Within transition-state theory on HSE06-D3(BJ)//r2SCAN+rVV10 with a CCSD(T) cluster correction, the reaction O-H* + SiCl4 + MeNH2 → O-SiCl3* + MeNH2·HCl (first ligand exchange) on (101) surface of α-cristobalite SiO2 with 4.9 Q³ silanols per nm² (1.63 nm² cell) (remark: r2SCAN+rVV10 missed its lab check on barriers) is found to have a log10 of the rate constant of crossing the barrier in s⁻¹ (from the adsorbed state, 100 °C) of 3.6, a log10 of the rate constant of crossing the barrier in s⁻¹ (from the adsorbed state, 200 °C) of 5.3, a log10 of the rate constant of crossing the barrier in s⁻¹ (from the adsorbed state, 300 °C) of 6.3 and a log10 of the rate constant of crossing the barrier in s⁻¹ (from the adsorbed state, 400 °C) of 7.0. The etch step (*N)2(*NH)Si(OH) + HCl(g) → (*N)2(*NH)SiCl + H2O(g) (HCl replacing OH) on β-Si3N4(0001) with 6.0 NH2 and 6.0 NH per nm² (1.50 nm² cell) was studied in transition-state theory on HSE06-D3(BJ)//r2SCAN+rVV10 with a CCSD(T) cluster correction (remark: r2SCAN+rVV10 missed its lab check on barriers; a higher saddle may lie on the way; a proton is already shared or passed in the adsorbed state), where its log10 of the rate constant of crossing the barrier in s⁻¹ (from the adsorbed state, 25 °C) equals -28.6, its log10 of the rate constant of crossing the barrier in s⁻¹ (from the adsorbed state, 250 °C) equals -10.6 and its log10 of the rate constant of crossing the barrier in s⁻¹ (from the adsorbed state, 600 °C) equals -0.9.